First-principles data

m-HfO₂, defect pair of a Ca atom occupying a Hf lattice site and a W atom occupying a Hf lattice site, q = 0 by r2SCAN (remark: such values missed their lab check) → O 1s binding energy shift relative to defect-free bulk in the initial-state approximation (single atom 1.2 Å from the defect centre) 0.59 eV, O 1s binding energy shift relative to defect-free bulk in the initial-state approximation (single atom 1.4 Å from the defect centre) 1.14 eV, O 1s binding energy shift relative to defect-free bulk in the initial-state approximation (single atom 2.4 Å from the defect centre) 1.25 eV, O 1s binding energy shift relative to defect-free bulk in the initial-state approximation (single atom 2.6 Å from the defect centre) -0.70 eV, initial-state ΔEB(O 1s), defective minus perfect crystal, for a single atom 2.7 Å from the defect centre (lower signed value of 2 site types there) -0.29 eV, initial-state O 1s core-level shift (CLS, binding-energy scale) from pristine bulk for one atom in the shell 2.7 Å from the defect center, higher in value of the shell's 2 site classes 0.15 eV
monoclinic ZrO₂, defect pair of a Ti atom occupying a Zr lattice site and an Y atom occupying a Zr lattice site, q = -1 by r2SCAN (remark: such values missed their lab check) → O 1s binding energy shift relative to defect-free bulk in the initial-state approximation (single atom 3.1 Å from the defect centre) -0.39 eV, initial-state ΔEB(O 1s), defective minus perfect crystal, for a single atom 3.2 Å from the defect centre (lower signed value of 2 site types there) -0.54 eV, initial-state O 1s core-level shift (CLS, binding-energy scale) from pristine bulk for one atom in the shell 3.2 Å from the defect center, higher in value of the shell's 2 site classes -0.16 eV, O 1s binding energy shift relative to defect-free bulk in the initial-state approximation (single atom 3.6 Å from the defect centre) -0.14 eV, O 1s binding energy shift relative to defect-free bulk in the initial-state approximation (single atom 3.8 Å from the defect centre) -0.35 eV, O 1s binding energy shift relative to defect-free bulk in the initial-state approximation (single atom 4.1 Å from the defect centre) -0.22 eV
sapphire (Al₂O₃), defect pair of a C atom occupying an Al lattice site and a La atom occupying an Al lattice site, q = -1 by r2SCAN (remark: such values missed their lab check) → initial-state O 1s core-level shift (CLS, binding-energy scale) from pristine bulk for one atom in the shell 2.8 Å from the defect center, higher in value of the shell's 2 site classes -0.86 eV, O 1s binding energy shift relative to defect-free bulk in the initial-state approximation (single atom 3.1 Å from the defect centre) -0.64 eV, O 1s binding energy shift relative to defect-free bulk in the initial-state approximation (single atom 3.4 Å from the defect centre) -0.63 eV, O 1s binding energy shift relative to defect-free bulk in the initial-state approximation (single atom 3.5 Å from the defect centre) -1.58 eV, O 1s binding energy shift relative to defect-free bulk in the initial-state approximation (single atom 3.8 Å from the defect centre) -0.77 eV, O 1s binding energy shift relative to defect-free bulk in the initial-state approximation (single atom 4.3 Å from the defect centre) -1.13 eV
tetragonal SnO, K atom occupying a Sn lattice site, q = -1 by r2SCAN (remark: such values missed their lab check) → initial-state O 1s core-level binding-energy shift relative to the perfect crystal, averaged over 4 atoms 2.6 Å from the defect center -0.70 eV
β-Ga2O3 in C2/m, S on O's site next to interstitial Li, charge +1, on the O site with 3 Ga at 1.84 to 1.94 Å by r2SCAN (remark: such values missed their lab check) → O 1s binding energy shift relative to defect-free bulk in the initial-state approximation (single atom 1.8 Å from the defect centre) 0.48 eV, O 1s binding energy shift relative to defect-free bulk in the initial-state approximation (single atom 2.0 Å from the defect centre) 0.53 eV, O 1s binding energy shift relative to defect-free bulk in the initial-state approximation (single atom 2.5 Å from the defect centre) 0.21 eV, O 1s binding energy shift relative to defect-free bulk in the initial-state approximation (single atom 2.9 Å from the defect centre) 0.35 eV, O 1s binding energy shift relative to defect-free bulk in the initial-state approximation (single atom 3.0 Å from the defect centre) 0.57 eV, O 1s binding energy shift relative to defect-free bulk in the initial-state approximation (single atom 3.4 Å from the defect centre) 0.50 eV
rhombohedral LaAlO3 in R-3c, Hf on Al's site next to Sr on La's site, charge 0 by r2SCAN (remark: such values missed their lab check) → O 1s binding energy shift relative to defect-free bulk in the initial-state approximation (single atom 1.6 Å from the defect centre) 0.25 eV, O 1s binding energy shift relative to defect-free bulk in the initial-state approximation (single atom 1.8 Å from the defect centre) 0.33 eV, O 1s binding energy shift relative to defect-free bulk in the initial-state approximation (single atom 1.9 Å from the defect centre) 0.38 eV, O 1s binding energy shift relative to defect-free bulk in the initial-state approximation (single atom 3.0 Å from the defect centre) -0.19 eV, initial-state O 1s core-level binding-energy shift relative to the perfect crystal, averaged over 2 atoms 3.1 Å from the defect center -0.11 eV, O 1s binding energy shift relative to defect-free bulk in the initial-state approximation (single atom 3.2 Å from the defect centre) 0.36 eV
A-type La₂O₃, Cu atom occupying a La lattice site, q = -2 by r2SCAN (remark: such values missed their lab check) → O 1s binding energy shift relative to defect-free bulk in the initial-state approximation (single atom 4.1 Å from the defect centre) -0.13 eV, O 1s binding energy shift relative to defect-free bulk in the initial-state approximation (single atom 4.2 Å from the defect centre) -0.17 eV
hafnon (HfSiO₄), defect pair of a F atom occupying an O lattice site and a Hf vacancy, q = -3 by r2SCAN (remark: such values missed their lab check) → initial-state O 1s core-level binding-energy shift relative to the perfect crystal, averaged over 2 atoms 3.3 Å from the defect center -0.59 eV, Si 2p binding energy shift relative to defect-free bulk in the initial-state approximation (single atom 3.4 Å from the defect centre) -1.32 eV, initial-state ΔEB(O 1s), defective minus perfect crystal, for a single atom 3.4 Å from the defect centre (lower signed value of 2 site types there) -1.96 eV, initial-state O 1s core-level binding energy shift relative to the pristine crystal, averaged over 2 atoms at 3.4 Å from the defect center (higher value of 2 inequivalent site types at that distance) -0.45 eV, O 1s binding energy shift relative to defect-free bulk in the initial-state approximation (single atom 3.5 Å from the defect centre) -0.44 eV